Crystal & Symmetry & System & Theory & Remark & Binding energy to the dislocation (positive if they attract, Fermi level 0.23 eV above the valence band) [eV] & Binding energy to the dislocation (positive if they attract, Fermi level 0.93 eV above the valence band) [eV] \\
\hline
elemental silicon & Fd$\bar{3}$m, no. 227 & Al_i at the Lomer dislocation, Burgers vector 1/2⟨110⟩, line along ⟨110⟩, glide plane (001), core structure: 5/7 ring, one defect per 15.4 Å of line & HSE06 on r2SCAN geometries & the same calculation in r2SCAN missed its lab check; the crystal between the cell's cores is strongly sheared & 1.26 & 2.16 \\